First-principles data

According to PBEsol, a $\mathrm{Te_{N}}$ center in rhombohedral beta-CuCNS (1 out of 13) has a substitution energy E$_{sub}$ of 4.05 eV.
At the PBEsol level, a $\mathrm{Sb_{Te}}$ center in Rb$_{2}$Cu$_{2}$HfTe$_{4}$ in C222 (1 out of 16) shows a substitution energy E$_{sub}$ of 1.59 eV.
According to r2SCAN, Zn substituting for Co in CoPt3 in I4/mmm (1 in 8) has a substitution energy E$_{sub}$ of -0.72 eV.
According to r²SCAN-L, W substituting for Ti in delta′-Ti2N in I41/amd (1 in 20) (remark: doubtful: it includes the strain energy of another functional's geometry) has a substitution energy E$_{sub}$ of 1.71 eV.
According to r2SCAN, Cu substituting for Mg in MgC2 in P42/mnm (1 in 16) has a substitution energy E$_{sub}$ of 3.13 eV.
According to HSE06, Pd substituting for Ag in BaAgIn6 in P4/mmm (1 in 4) (remark: doubtful) has a substitution energy E$_{sub}$ of -1.30 eV.
According to LDA, a $\mathrm{Zn_{Ga}}$ center (site 2 of 3) in Y$_{2}$Pt$_{3}$PdGa$_{4}$ in C222 (1 out of 12) (remark: doubtful: it includes the strain energy of another functional's geometry) has a substitution energy E$_{sub}$ of 0.38 eV.
According to HSE06, a $\mathrm{Hf_{Lu}}$ center in M-type LuTaO$_{4}$ in C2/c (1 out of 4) (remark: doubtful) has a substitution energy E$_{sub}$ of 2.03 eV.
According to PET-OMat-S (machine-learned potential), Zn substituting for Cu in RbK3Cu2As2 in Pm (1 in 8) has a substitution energy E$_{sub}$ of 0.12 eV.
At the LDA level, Ir substituting for Ta in Ta2AlC MAX phase in P63/mmc (1 in 16) (remark: doubtful: it includes the strain energy of another functional's geometry) shows a substitution energy E$_{sub}$ of 2.07 eV.
At the r2SCAN level, a $\mathrm{Ge_{Al}}$ center in ScIn$_{2}$AlN$_{4}$ in R3m (1 out of 4) shows a substitution energy E$_{sub}$ of 4.16 eV.
At the HSE06 level, O substituting for N (site 3 of 4) in Hf5Zr2C3N4 in Cm (1 in 12) shows a substitution energy E$_{sub}$ of -1.43 eV.
At the HSE06 level, a $\mathrm{Si_{Ga}}$ center (site 3 of 4) in ordered In$_{0.2}$Ga$_{0.8}$N in Cm (1 out of 12) (remark: doubtful: it includes the strain energy of another functional's geometry) shows a substitution energy E$_{sub}$ of -0.06 eV.
At the r2SCAN level, Ti substituting for Ta in Ta2V3Rh in P63/mmc (1 in 12) shows a substitution energy E$_{sub}$ of 0.03 eV.
At the MACE-MPA-0 (machine-learned potential) level, a $\mathrm{Ti_{Ta}}$ center (site 2 of 2) in ordered Ta$_{0.8}$Nb$_{0.2}$Ir in P4/mmm (1 out of 16) shows a substitution energy E$_{sub}$ of -0.35 eV.
At the TM level, a $\mathrm{Sn_{Ga}}$ center (site 2 of 2) in D022 HfGa$_{3}$ (1 out of 27) (remark: doubtful: it includes the strain energy of another functional's geometry) shows a substitution energy E$_{sub}$ of 0.10 eV.
According to vdW-DF, a $\mathrm{Al_{Mg}}$ center in MgYZn$_{4}$ in P6/mmm (1 out of 6) (remark: doubtful: it includes the strain energy of another functional's geometry) has a substitution energy E$_{sub}$ of 0.09 eV.
At the MACE-MPA-0 (machine-learned potential) level, Te substituting for S in SnS2 in Fd-3m (1 in 32) shows a substitution energy E$_{sub}$ of 0.71 eV.
According to LDA, a $\mathrm{Ta_{Mo}}$ center in MoPd$_{6}$Al in P4/mmm (1 out of 4) (remark: doubtful: it includes the strain energy of another functional's geometry) has a substitution energy E$_{sub}$ of -1.98 eV.
At the PBEsol level, a $\mathrm{In_{Al}}$ center in Ca$_{2}$Rh$_{3}$Al in R-3m (1 out of 4) shows a substitution energy E$_{sub}$ of 0.81 eV.
At the r²SCAN+SOC level, a $\mathrm{Ca_{Sr}}$ center in SrZn$_{2}$Al$_{6}$ in P4/mmm (1 out of 4) shows a substitution energy E$_{sub}$ of -0.14 eV.
At the PBEsol level, a $\mathrm{Ir_{Al}}$ center (4-fold site) in rhombohedral Al$_{4}$C$_{3}$ (1 out of 36) shows a substitution energy E$_{sub}$ of 3.82 eV.
At the r²SCAN+D3(BJ) level, a $\mathrm{Li_{Pd}}$ center (next to 4 Ag and 8 Pd) in Pd$_{4}$Ag in C2/m (1 out of 28) (remark: doubtful: it includes the strain energy of another functional's geometry) shows a substitution energy E$_{sub}$ of -1.03 eV.
At the PBEsol+SOC level, Sb substituting for As (site 3 of 3) in Al7P2As5 in Imm2 (1 in 10) shows a substitution energy E$_{sub}$ of 0.87 eV.